Computed values

Sc4Mn4PbSi3 (I4mm), spins alternating (101) planes by optB88-vdW (remark: doubtful: it includes the strain energy of another functional's geometry) → energy difference ΔE with respect to the ferromagnetically initialised state -5.66 meV per Mn atom
Ti4Mn3Fe (I4/mmm), -0.8% uniaxial strain along [001] by PBEsol → atomic volume 12.5 Å^3/atom
LiMnAu2 (Fm-3m), spins up-up-down-down by r2SCAN → total magnetic moment per atom 0.00 μ_B/atom
wurtsalt ZnZrN2 by HSE06 (remark: doubtful) → average electron effective mass 0.79 m_e
KBaTeF (P4/nmm) by AM05 (remark: doubtful: it includes the strain energy of another functional's geometry) → enthalpy of formation -2.14 eV per atom
BiNSe2F6 (Cmmm) by HSE06+D3 (remark: doubtful: two programs disagree under rev-vdW-DF2) → calculated min. direct gap 1.825 eV, harmonic mean of the directional hole effective masses 0.706 m_e
RuCo2Ni (Cm) by BLYP → average DOS within approximately ±0.2 eV of the Fermi level 1.444 states/eV per atom, average electron speed at the Fermi level 2.497 10⁵ m/s, spin polarisation of the electronic states near the Fermi level -7.17 %, maximum local spin moment 1.274 Bohr magnetons
Mg4TiSnO8 (P-1), -1.5% biaxial strain in the (001) plane, other dimensions held by r2SCAN → average nearest-neighbor distance ⟨dNN⟩ 1.936 angstrom, minimum first-shell coordination distance d_min of O 1.925 angstrom, maximum distance from O to its first-shell neighbors 2.218 angstrom
C6N6Te3 (P21/m), on the lattice of C6N6Se3 by rVV10 (remark: doubtful: the k-points may have missed a band edge, or a crossing of bands) → calculated VBM–CBM gap 0.40 eV
rutile SnO2 (P42/mnm), +0.8% uniaxial strain along [110] by r2SCAN+rVV10 → ΔE vs. the undeformed cell 0.873 meV per atom, uniaxial stress (tension positive) 2.892 GPa
Ru9Pt (P-6m2) by SevenNet-0 (machine-learned potential) → min. optical phonon freq. at Γ (imag. as negative) 23.82 1/cm
CrCu4Rh2Pd (P-4m2) by PET-OMat-S (machine-learned potential) → enthalpy of formation 0.03 eV per atom
In4BSb2As3 (R3m) by SCAN+rVV10 → average DOS within approximately ±0.2 eV of the Fermi level 0.118 states/eV per atom
C8H9NSe (P-1), +0.75% biaxial strain in the (001) plane by HSE06+D3(BJ) → calculated VBM–CBM gap 2.90 eV
Y5CoHg4 (P4/mmm), at 1 GPa by HSE06 → average DOS within approximately ±0.2 eV of the Fermi level 0.506 states/eV per atom, spin polarisation of the electronic states near the Fermi level 0.51 %, maximum local spin moment 1.808 Bohr magnetons
In5AlP5Bi (P3m1) by PET-OMAD-S (machine-learned potential) → compression modulus 59 GPa
LaRu2Zn2C (P4/mmm) by PBEsol+SOC → average DOS within approximately ±0.2 eV of the Fermi level 0.505 states/eV per atom
Ag7Co3 (C2/m) by r2SCAN → calculated VBM–CBM gap 0.00 eV
CrRhGa (P3m1) by r2SCAN → ρ_calc 8.887 g/cc, average nearest-neighbor distance ⟨dNN⟩ 2.571 angstrom, a-axis lattice constant 4.281 angstrom, c-axis lattice parameter 5.290 angstrom, average Rh-site bond length (14 nearest neighbors) 2.809 angstrom
Cr4NiGaS8 (F-43m) by TM (remark: doubtful) → total magnetic moment per atom 0.78 μ_B/atom
CuMnOF3 (P21) by PBE+U → atomic volume 12.8 Å^3/atom
CrGeF4 (C2/c), at 3 GPa by LDA → calculated VBM–CBM gap 0.18 eV
TiAsTe4 (P2/m) by BEEF-vdW → atomic volume 30.1 Å^3/atom
MoSeTe (P-1) by HSE06+D3(BJ) → calculated VBM–CBM gap 0.00 eV
AgZnAsO4 (I-4) by OFR2 → calculated min. direct gap 1.345 eV
Cu2MnGa (Fm-3m) by PBEsol (remark: without LO-TO splitting) → highest optical phonon frequency at Γ 234 1/cm
CuFe3Ni3 (R3m) by SevenNet-0 (machine-learned potential) (remark: without LO-TO splitting) → highest optical phonon frequency at Γ 279 1/cm
Pb2Hf7O16 (R-3) by SCAN (remark: doubtful: it includes the strain energy of another functional's geometry) → enthalpy of formation -3.46 eV per atom
NbRh2 (Fd-3m) by HSE06 → average DOS within approximately ±0.2 eV of the Fermi level 1.122 states/eV per atom
SnCd4S3Se2 (C2/m) by PET-OMat-S (machine-learned potential) → atomic volume 22.8 Å^3/atom
Zn2SbPO6 (Cmcm) by PET-OMat-S (machine-learned potential) → atomic volume 12.8 Å^3/atom
Ir3InB (R-3m) by r2SCAN → atomic volume 14.5 Å^3/atom